Computed values

Formula, Symmetry, Case, Functional, Remark, Result
orthorhombic CuGeO3, Pmma, -1.5% uniaxial strain along [010], rVV10, not the ground state, minimum optical phonon frequency ω_min at the Γ point (imaginary modes negative) 59.20 cm⁻¹
ordered Mg0.25Cd0.75S, #160, -1.5% isotropic strain within the (10-10) plane, HSE, -, minimum optical phonon frequency ω_min at the Γ point (imaginary modes negative) 34.65 cm⁻¹
Ca3PN3, #123, -, PET-MAD-S 1.6 (machine-learned potential), -, minimum optical phonon frequency ω_min at the Γ point (imaginary modes negative) -418.8 cm⁻¹
AlZn3Pt4, #139, -, HSE, -, minimum optical phonon frequency ω_min at the Γ point (imaginary modes negative) 70.55 cm⁻¹
Sn2Au2MgSr, #164, same cell size and shape as SrMgAu2Ga2, r²SCAN, -, minimum optical phonon frequency ω_min at the Γ point (imaginary modes negative) 54.92 cm⁻¹
CuPtNb, #187, -, PET-OMAD-S (machine-learned potential), -, minimum optical phonon frequency ω_min at the Γ point (imaginary modes negative) 85.21 cm⁻¹
tungstenite (tungsten(IV) sulfide), #194, +1.12% [11-20]/[0001] shear strain, r2SCAN+D3(BJ), -, minimum optical phonon frequency ω_min at the Γ point (imaginary modes negative) 25.42 cm⁻¹
Hg7S3SeTe3, #160, same cell size and shape as Cd7S3SeTe3, GGA-PBEsol, -, minimum optical phonon frequency ω_min at the Γ point (imaginary modes negative) 11.38 cm⁻¹
ordered CaZn1.5Cd0.5SeTe2, #5, -, GGA-PBEsol, -, minimum optical phonon frequency ω_min at the Γ point (imaginary modes negative) 28.41 cm⁻¹
ordered GaAs0.8Sb0.2, #82, -, PET-OMat-S (machine-learned potential), -, minimum optical phonon frequency ω_min at the Γ point (imaginary modes negative) 78.29 cm⁻¹; direction-averaged lattice contribution to the thermal conductivity at room temperature 18.12 W/m·K; lattice thermal conductivity perpendicular to the c axis at room temperature 18.10 W/m·K; lattice thermal conductivity κ_L along c at room temperature 18.16 W/m·K; lattice thermal conductivity (κ_xx + κ_yy + κ_zz)/3 at room temperature with one isotope per element 18.40 W/m·K
AgNbSe3, Cmcm, -, PET-OMat-S (machine-learned potential), -, minimum optical phonon frequency ω_min at the Γ point (imaginary modes negative) 20.20 cm⁻¹
TlHI2, #15, -, r2SCAN+rVV10, -, minimum optical phonon frequency ω_min at the Γ point (imaginary modes negative) -30.57 cm⁻¹
HgGePAs, #24, -, r²SCAN, -, minimum optical phonon frequency ω_min at the Γ point (imaginary modes negative) 31.20 cm⁻¹; direction-averaged lattice contribution to the thermal conductivity at room temperature 1.794 W/m·K; lattice thermal conductivity (κ_xx + κ_yy + κ_zz)/3 at room temperature with one isotope per element 1.804 W/m·K
wolfram (W), #223, -2.4% isotropic strain within the (110) plane, r²SCAN, -, minimum optical phonon frequency ω_min at the Γ point (imaginary modes negative) 102.9 cm⁻¹
Al2La2O2Se3S, #26, -, HSE, -, minimum optical phonon frequency ω_min at the Γ point (imaginary modes negative) 61.91 cm⁻¹
CdI2-type hafnium(IV) selenide, -, -, r2SCAN+D3(BJ), -, minimum optical phonon frequency ω_min at the Γ point (imaginary modes negative) 106.3 cm⁻¹; direction-averaged lattice contribution to the thermal conductivity at room temperature 8.413 W/m·K; lattice thermal conductivity perpendicular to the c axis at room temperature 11.58 W/m·K; lattice thermal conductivity κ_L along c at room temperature 2.082 W/m·K; lattice thermal conductivity (κ_xx + κ_yy + κ_zz)/3 at room temperature with one isotope per element 8.502 W/m·K
AlTi2SiGe, #44, -, HSE, -, minimum optical phonon frequency ω_min at the Γ point (imaginary modes negative) 109.7 cm⁻¹
ordered Hg0.4Zn0.6Se0.8Te0.2, #160, "(0001)-plane biaxial strain: +1%, cell clamped out of plane", GGA-PBEsol, -, minimum optical phonon frequency ω_min at the Γ point (imaginary modes negative) 20.28 cm⁻¹
GaAg2BO4, #82, +1.5% isotropic strain within the (001) plane, HSE, -, minimum optical phonon frequency ω_min at the Γ point (imaginary modes negative) 74.95 cm⁻¹
Be2Zn3CdSe2Te4, C2, +2% uniaxial strain along [100], PET-OMat-S (machine-learned potential), -, minimum optical phonon frequency ω_min at the Γ point (imaginary modes negative) 42.20 cm⁻¹
Lu3TeS2, #164, -, GGA-PBEsol, -, minimum optical phonon frequency ω_min at the Γ point (imaginary modes negative) 77.36 cm⁻¹; phonon-induced electrical resistivity parallel to the basal plane at room temperature 41.45 uOhm cm; e-ph resistivity at room temperature (I ∥ c) 64.42 uOhm cm; electron-phonon coupling constant λ 0.640; electron mean free path λ (300 K) 3.554 nm
ordered In0.2Al0.8P0.8As0.2, #160, -1% uniaxial strain parallel to [1-100], GGA-PBEsol, -, minimum optical phonon frequency ω_min at the Γ point (imaginary modes negative) 47.39 cm⁻¹; ⟨ε_∞⟩ 8.969; mean long-wavelength refractive index 2.995
CdPb4STe4, #166, +0.8% isotropic strain within the (0001) plane, PET-OMAD-S (machine-learned potential), -, minimum optical phonon frequency ω_min at the Γ point (imaginary modes negative) 30.48 cm⁻¹
TiSc2CaO6, #148, same cell size and shape as CaSc2HfO6, GGA-PBEsol, -, minimum optical phonon frequency ω_min at the Γ point (imaginary modes negative) 132.7 cm⁻¹; ⟨ε_∞⟩ 4.358; mean long-wavelength refractive index 2.087; extraordinary minus ordinary refractive index -0.408
ordered Cd0.75Hg0.25Se0.5S0.25Te0.25, #8, -, Stillinger-Weber (force field), -, minimum optical phonon frequency ω_min at the Γ point (imaginary modes negative) 54.92 cm⁻¹
Ti2Se, P63/mmc, -, CHGNet 0.3.0 (machine-learned potential), -, minimum optical phonon frequency ω_min at the Γ point (imaginary modes negative) 55.84 cm⁻¹
ordered Hg0.8Zn0.2S, #119, +1% uniaxial strain parallel to [100], r²SCAN, -, minimum optical phonon frequency ω_min at the Γ point (imaginary modes negative) 15.16 cm⁻¹
Al4NP3, Amm2, -, GFN1-xTB (tight binding), -, minimum optical phonon frequency ω_min at the Γ point (imaginary modes negative) 86.97 cm⁻¹
SnGa2AgSr, #44, -, GGA-PBEsol, -, minimum optical phonon frequency ω_min at the Γ point (imaginary modes negative) 38.55 cm⁻¹
AlCuNiNb, #216, -, DFT-LDA, -, minimum optical phonon frequency ω_min at the Γ point (imaginary modes negative) 142.0 cm⁻¹
Sr4AsBiO, #107, -, MACE-MPA-0+D3(BJ) (machine-learned potential), -, minimum optical phonon frequency ω_min at the Γ point (imaginary modes negative) 59.54 cm⁻¹
HfTa2SiC4, #156, -, MACE-MPA-0 (machine-learned potential), -, minimum optical phonon frequency ω_min at the Γ point (imaginary modes negative) 36.14 cm⁻¹